{"formula": "N migration along the Σ9 (221)[11̄0] symmetric tilt GB of bcc Mo", "xc": "DFT (PBEsol)", "remark": "the same calculation in r2SCAN missed its lab check", "segregation energy referenced to the solute's lowest-energy site in bulk Mo (negative values favor segregation) [eV]": -2.35}